DFT results

We ran PBEsol on hexagonal SrCuP (P6_3/mmc, #194) and found that its average volume per atom is 20.1 Å³ per atom.
When rhombohedral TlBa2TaO6 (R-3, #148) is calculated with r2SCAN, the average volume per atom is 14.9 Å³ per atom.
We ran r2SCAN+rVV10 on cubic PtCd3Zn (P2_13, #198) and found that its magnetization M is 0.00 μB/atom.
When orthorhombic KLa(CO3)2 (Pmc2_1, #26) is calculated with PBE, the average volume per atom is 14.2 Å³ per atom.